Relaxed structures from a DFT study of Al(C2H5)Cl2 adsorbed on Al-terminated NiAl(100)

They can include metastable forms and reference structures, such as a clean host or a free molecule. Learned potentials proposed many of the starting structures, and made any amorphous part.

A slab (Al49C2Cl2H5Ni36), relaxed in rev-vdW-DF2 with the first 48 atoms held:
94
Lattice="10.3862 0 0 -3.9947 9.5872 0 0 0 27.5" pbc="T T F"
Al 1.997 0.4 6
Al 5.992 1.198 6
Al -0.399 1.997 6
Al 3.595 2.796 6
Al 7.59 3.595 6
Al 1.198 4.394 6
Al 5.193 5.193 6
Al -1.198 5.992 6
Al 2.796 6.791 6
Al 6.791 7.59 6
Al 0.399 8.389 6
Al 4.394 9.188 6
Ni 0 0 7.44
Ni 3.995 0.799 7.44
Ni 7.989 1.598 7.44
Ni 1.598 2.397 7.44
Ni 5.593 3.196 7.44
Ni -0.799 3.995 7.44
Ni 3.196 4.794 7.44
Ni 7.19 5.593 7.44
Ni 0.799 6.392 7.44
Ni 4.794 7.19 7.44
Ni -1.598 7.989 7.44
Ni 2.397 8.788 7.44
Al 1.997 0.4 8.881
Al 5.992 1.198 8.881
Al -0.399 1.997 8.881
Al 3.595 2.796 8.881
Al 7.59 3.595 8.881
Al 1.198 4.394 8.881
Al 5.193 5.193 8.881
Al -1.198 5.992 8.881
Al 2.796 6.791 8.881
Al 6.791 7.59 8.881
Al 0.399 8.389 8.881
Al 4.394 9.188 8.881
Ni 0 0 10.321
Ni 3.995 0.799 10.321
Ni 7.989 1.598 10.321
Ni 1.598 2.397 10.321
Ni 5.593 3.196 10.321
Ni -0.799 3.995 10.321
Ni 3.196 4.794 10.321
Ni 7.19 5.593 10.321
Ni 0.799 6.392 10.321
Ni 4.794 7.19 10.321
Ni -1.598 7.989 10.321
Ni 2.397 8.788 10.321
Al 1.997 0.382 11.759
Al 5.994 1.185 11.769
Al -0.397 1.979 11.752
Al 3.596 2.806 11.753
Al 7.596 3.61 11.758
Al 1.206 4.409 11.763
Al 5.197 5.199 11.783
Al -1.184 5.999 11.786
Al 2.79 6.803 11.773
Al 6.786 7.59 11.764
Al 0.383 8.377 11.788
Al 4.385 9.185 11.765
Ni 3.984 0.824 13.203
Ni 7.993 1.634 13.2
Ni 1.6 2.385 13.168
Ni 5.601 3.188 13.207
Ni -0.768 3.957 13.204
Ni 3.204 4.827 13.253
Ni 7.195 5.62 13.267
Ni 0.844 6.391 13.328
Ni 4.791 7.182 13.283
Ni -1.665 7.98 13.306
Ni 2.348 8.77 13.315
Ni -3.981 9.56 13.278
Al 4.37 9.243 14.535
Al 2.012 0.443 14.598
Al 5.982 1.225 14.617
Al -0.387 1.983 14.607
Al 3.583 2.804 14.597
Al 7.612 3.601 14.602
Al 1.215 4.337 14.596
Al -1.169 5.945 14.606
Al 0.33 8.415 14.621
Al 5.215 5.107 14.669
Al 2.828 6.796 14.678
Al 6.751 7.577 14.674
Cl 2.973 6.883 17.026
Cl 6.586 7.614 17.012
Al 5.07 5.762 17.109
H 6.74 3.47 18.382
C 5.29 5.03 18.921
H 7.487 4.978 18.935
H 4.45 4.34 19.115
C 6.633 4.302 19.097
H 5.19 5.846 19.659
H 6.742 3.876 20.107

A slab (Al49C2Cl2H5Ni36), relaxed in rev-vdW-DF2 with the first 48 atoms held:
94
Lattice="10.3862 0 0 -3.9947 9.5872 0 0 0 27.5" pbc="T T F"
Al 1.997 0.4 6
Al 5.992 1.198 6
Al -0.399 1.997 6
Al 3.595 2.796 6
Al 7.59 3.595 6
Al 1.198 4.394 6
Al 5.193 5.193 6
Al -1.198 5.992 6
Al 2.796 6.791 6
Al 6.791 7.59 6
Al 0.399 8.389 6
Al 4.394 9.188 6
Ni 0 0 7.44
Ni 3.995 0.799 7.44
Ni 7.989 1.598 7.44
Ni 1.598 2.397 7.44
Ni 5.593 3.196 7.44
Ni -0.799 3.995 7.44
Ni 3.196 4.794 7.44
Ni 7.19 5.593 7.44
Ni 0.799 6.392 7.44
Ni 4.794 7.19 7.44
Ni -1.598 7.989 7.44
Ni 2.397 8.788 7.44
Al 1.997 0.4 8.881
Al 5.992 1.198 8.881
Al -0.399 1.997 8.881
Al 3.595 2.796 8.881
Al 7.59 3.595 8.881
Al 1.198 4.394 8.881
Al 5.193 5.193 8.881
Al -1.198 5.992 8.881
Al 2.796 6.791 8.881
Al 6.791 7.59 8.881
Al 0.399 8.389 8.881
Al 4.394 9.188 8.881
Ni 0 0 10.321
Ni 3.995 0.799 10.321
Ni 7.989 1.598 10.321
Ni 1.598 2.397 10.321
Ni 5.593 3.196 10.321
Ni -0.799 3.995 10.321
Ni 3.196 4.794 10.321
Ni 7.19 5.593 10.321
Ni 0.799 6.392 10.321
Ni 4.794 7.19 10.321
Ni -1.598 7.989 10.321
Ni 2.397 8.788 10.321
Al 1.98 0.388 11.787
Al 5.984 1.196 11.764
Al -0.4 1.98 11.758
Al 3.597 2.784 11.769
Al 7.593 3.576 11.751
Al 1.2 4.405 11.753
Al 5.198 5.209 11.758
Al -1.189 6.007 11.763
Al 2.8 6.796 11.784
Al 6.804 7.597 11.787
Al 0.393 8.401 11.773
Al 4.389 9.187 11.765
Ni 1.588 2.423 13.203
Ni 5.597 3.232 13.198
Ni -0.796 3.983 13.166
Ni 3.205 4.788 13.212
Ni 7.222 5.555 13.202
Ni 3.946 0.781 13.312
Ni 8.004 1.57 13.276
Ni 0.809 6.426 13.256
Ni 4.796 7.217 13.271
Ni -1.554 7.989 13.327
Ni 2.395 8.778 13.284
Ni 6.323 9.578 13.307
Al 5.969 1.253 14.533
Al 1.928 0.426 14.619
Al -0.385 2.042 14.597
Al 3.587 2.822 14.615
Al 7.604 3.581 14.605
Al 1.185 4.402 14.596
Al 5.219 5.197 14.604
Al -1.182 5.935 14.595
Al 6.82 7.542 14.606
Al 2.819 6.704 14.679
Al 0.43 8.395 14.677
Al 4.353 9.177 14.674
Cl 0.578 8.494 17.014
Cl 4.185 9.232 17.011
Al 2.687 7.366 17.121
C 2.816 6.736 18.981
H 2.093 5.909 19.096
H 3.814 6.277 19.104
H 1.579 8.254 19.973
H 3.311 8.627 19.981
C 2.581 7.807 20.057
H 2.666 7.39 21.073

A slab (Al49C2Cl2H5Ni36), relaxed in rev-vdW-DF2 with the first 48 atoms held:
94
Lattice="10.3862 0 0 -3.9947 9.5872 0 0 0 27.5" pbc="T T F"
Al 1.997 0.4 6
Al 5.992 1.198 6
Al -0.399 1.997 6
Al 3.595 2.796 6
Al 7.59 3.595 6
Al 1.198 4.394 6
Al 5.193 5.193 6
Al -1.198 5.992 6
Al 2.796 6.791 6
Al 6.791 7.59 6
Al 0.399 8.389 6
Al 4.394 9.188 6
Ni 0 0 7.44
Ni 3.995 0.799 7.44
Ni 7.989 1.598 7.44
Ni 1.598 2.397 7.44
Ni 5.593 3.196 7.44
Ni -0.799 3.995 7.44
Ni 3.196 4.794 7.44
Ni 7.19 5.593 7.44
Ni 0.799 6.392 7.44
Ni 4.794 7.19 7.44
Ni -1.598 7.989 7.44
Ni 2.397 8.788 7.44
Al 1.997 0.4 8.881
Al 5.992 1.198 8.881
Al -0.399 1.997 8.881
Al 3.595 2.796 8.881
Al 7.59 3.595 8.881
Al 1.198 4.394 8.881
Al 5.193 5.193 8.881
Al -1.198 5.992 8.881
Al 2.796 6.791 8.881
Al 6.791 7.59 8.881
Al 0.399 8.389 8.881
Al 4.394 9.188 8.881
Ni 0 0 10.321
Ni 3.995 0.799 10.321
Ni 7.989 1.598 10.321
Ni 1.598 2.397 10.321
Ni 5.593 3.196 10.321
Ni -0.799 3.995 10.321
Ni 3.196 4.794 10.321
Ni 7.19 5.593 10.321
Ni 0.799 6.392 10.321
Ni 4.794 7.19 10.321
Ni -1.598 7.989 10.321
Ni 2.397 8.788 10.321
Al 2.005 0.416 11.762
Al 6 1.176 11.761
Al -0.384 2.008 11.758
Al 3.594 2.805 11.772
Al 7.614 3.597 11.762
Al 1.18 4.405 11.767
Al 5.185 5.191 11.771
Al -1.191 5.998 11.786
Al 2.778 6.804 11.767
Al 6.78 7.576 11.762
Al 0.396 8.38 11.785
Al 4.39 9.17 11.756
Ni 4.009 0.814 13.223
Ni 8.014 1.582 13.176
Ni 5.616 3.18 13.155
Ni 3.158 4.819 13.221
Ni 7.183 5.574 13.226
Ni -1.655 8.026 13.246
Ni -3.975 9.574 13.186
Ni 1.632 2.45 13.271
Ni -0.795 3.994 13.313
Ni 0.811 6.383 13.347
Ni 4.757 7.141 13.267
Ni 2.398 8.787 13.311
Al 1.995 0.446 14.601
Al 6.018 1.222 14.625
Al -0.401 1.953 14.568
Al 7.578 3.562 14.623
Al -1.24 6.024 14.61
Al 6.746 7.573 14.602
Al 0.355 8.416 14.607
Al 4.434 9.207 14.566
Al 3.68 2.8 14.671
Al 1.185 4.375 14.658
Al 5.219 5.117 14.667
Al 2.808 6.812 14.655
Al 3.724 4.432 16.908
Cl 3.103 6.811 16.945
Cl 1.309 4.113 16.96
H 6.516 4.147 18.282
C 4.368 4.127 18.744
H 5.875 5.726 18.767
H 4.314 3.044 18.952
C 5.8 4.643 18.958
H 3.668 4.614 19.445
H 6.15 4.469 19.988

A slab (Al49C2Cl2H5Ni36), relaxed in rev-vdW-DF2 with the first 48 atoms held:
94
Lattice="10.3862 0 0 -3.9947 9.5872 0 0 0 27.5" pbc="T T F"
Al 1.997 0.4 6
Al 5.992 1.198 6
Al -0.399 1.997 6
Al 3.595 2.796 6
Al 7.59 3.595 6
Al 1.198 4.394 6
Al 5.193 5.193 6
Al -1.198 5.992 6
Al 2.796 6.791 6
Al 6.791 7.59 6
Al 0.399 8.389 6
Al 4.394 9.188 6
Ni 0 0 7.44
Ni 3.995 0.799 7.44
Ni 7.989 1.598 7.44
Ni 1.598 2.397 7.44
Ni 5.593 3.196 7.44
Ni -0.799 3.995 7.44
Ni 3.196 4.794 7.44
Ni 7.19 5.593 7.44
Ni 0.799 6.392 7.44
Ni 4.794 7.19 7.44
Ni -1.598 7.989 7.44
Ni 2.397 8.788 7.44
Al 1.997 0.4 8.881
Al 5.992 1.198 8.881
Al -0.399 1.997 8.881
Al 3.595 2.796 8.881
Al 7.59 3.595 8.881
Al 1.198 4.394 8.881
Al 5.193 5.193 8.881
Al -1.198 5.992 8.881
Al 2.796 6.791 8.881
Al 6.791 7.59 8.881
Al 0.399 8.389 8.881
Al 4.394 9.188 8.881
Ni 0 0 10.321
Ni 3.995 0.799 10.321
Ni 7.989 1.598 10.321
Ni 1.598 2.397 10.321
Ni 5.593 3.196 10.321
Ni -0.799 3.995 10.321
Ni 3.196 4.794 10.321
Ni 7.19 5.593 10.321
Ni 0.799 6.392 10.321
Ni 4.794 7.19 10.321
Ni -1.598 7.989 10.321
Ni 2.397 8.788 10.321
Al 2.002 0.399 11.764
Al 5.999 1.186 11.773
Al -0.414 1.991 11.786
Al 3.592 2.79 11.783
Al 7.582 3.581 11.763
Al 1.193 4.379 11.757
Al 5.193 5.183 11.753
Al -1.201 6.011 11.752
Al 2.795 6.804 11.769
Al 6.792 7.607 11.759
Al 0.408 8.391 11.765
Al 4.41 9.199 11.788
Ni -0.83 4.032 13.205
Ni 3.187 4.801 13.207
Ni 7.188 5.605 13.167
Ni 0.795 6.356 13.2
Ni 4.804 7.166 13.204
Ni 0.067 0.009 13.306
Ni 3.997 0.807 13.283
Ni 7.944 1.598 13.328
Ni 1.593 2.37 13.267
Ni 5.585 3.162 13.254
Ni -1.612 8.017 13.278
Ni 2.446 8.806 13.316
Al 0.423 8.334 14.535
Al -0.428 2.044 14.606
Al 7.573 3.653 14.596
Al 1.176 4.389 14.602
Al 5.205 5.185 14.596
Al -1.212 6.007 14.607
Al 2.805 6.763 14.618
Al 6.777 7.546 14.598
Al 4.464 9.162 14.621
Al 2.037 0.412 14.674
Al 5.96 1.194 14.678
Al 3.573 2.882 14.668
Cl 2.201 0.373 17.011
Cl 5.814 1.107 17.026
Al 3.715 2.224 17.108
H 2.002 4.48 18.384
C 3.493 2.956 18.92
H 1.296 2.96 18.956
C 2.136 3.656 19.105
H 4.32 3.664 19.104
H 3.616 2.145 19.659
H 2.029 4.087 20.113

A slab (Al49C2Cl2H5Ni36), relaxed in rev-vdW-DF2 with the first 48 atoms held:
94
Lattice="10.3862 0 0 -3.9947 9.5872 0 0 0 27.5" pbc="T T F"
Al 1.997 0.4 6
Al 5.992 1.198 6
Al -0.399 1.997 6
Al 3.595 2.796 6
Al 7.59 3.595 6
Al 1.198 4.394 6
Al 5.193 5.193 6
Al -1.198 5.992 6
Al 2.796 6.791 6
Al 6.791 7.59 6
Al 0.399 8.389 6
Al 4.394 9.188 6
Ni 0 0 7.44
Ni 3.995 0.799 7.44
Ni 7.989 1.598 7.44
Ni 1.598 2.397 7.44
Ni 5.593 3.196 7.44
Ni -0.799 3.995 7.44
Ni 3.196 4.794 7.44
Ni 7.19 5.593 7.44
Ni 0.799 6.392 7.44
Ni 4.794 7.19 7.44
Ni -1.598 7.989 7.44
Ni 2.397 8.788 7.44
Al 1.997 0.4 8.881
Al 5.992 1.198 8.881
Al -0.399 1.997 8.881
Al 3.595 2.796 8.881
Al 7.59 3.595 8.881
Al 1.198 4.394 8.881
Al 5.193 5.193 8.881
Al -1.198 5.992 8.881
Al 2.796 6.791 8.881
Al 6.791 7.59 8.881
Al 0.399 8.389 8.881
Al 4.394 9.188 8.881
Ni 0 0 10.321
Ni 3.995 0.799 10.321
Ni 7.989 1.598 10.321
Ni 1.598 2.397 10.321
Ni 5.593 3.196 10.321
Ni -0.799 3.995 10.321
Ni 3.196 4.794 10.321
Ni 7.19 5.593 10.321
Ni 0.799 6.392 10.321
Ni 4.794 7.19 10.321
Ni -1.598 7.989 10.321
Ni 2.397 8.788 10.321
Al 2.8 6.789 11.741
Al 0.397 8.391 11.741
Al 1.988 0.402 11.768
Al 5.997 1.211 11.768
Al -0.385 2.004 11.772
Al 3.591 2.8 11.78
Al 7.59 3.611 11.772
Al 1.182 4.378 11.772
Al 5.199 5.186 11.769
Al -1.207 5.97 11.772
Al 6.796 7.588 11.781
Al 4.404 9.197 11.768
Ni 2.398 8.789 13.134
Ni 4.006 0.792 13.222
Ni 8.013 1.633 13.223
Ni 3.158 4.833 13.198
Ni 0.802 6.396 13.184
Ni 4.782 7.2 13.224
Ni -1.547 7.968 13.198
Ni 10.342 0.01 13.289
Ni 1.6 2.385 13.321
Ni 5.619 3.159 13.288
Ni -0.818 3.965 13.349
Ni 7.179 5.59 13.322
Al 2.031 0.344 14.568
Al 3.608 2.812 14.613
Al 1.211 4.433 14.606
Al 5.129 5.203 14.569
Al -1.167 6.018 14.607
Al 2.773 6.827 14.606
Al 6.801 7.607 14.613
Al 0.442 8.382 14.606
Al 5.997 1.116 14.671
Al -0.377 1.969 14.659
Al 7.556 3.604 14.659
Al 4.316 9.162 14.674
Al 7.639 1.056 16.921
Cl -0.379 1.7 16.954
Cl 7.305 3.488 16.953
C 7.287 0.497 18.778
H 6.2 0.313 18.856
H 3.769 9.094 18.896
H 8.835 1.641 19.831
H 7.251 2.431 19.812
C 7.752 1.454 19.883
H 7.539 1.051 20.886
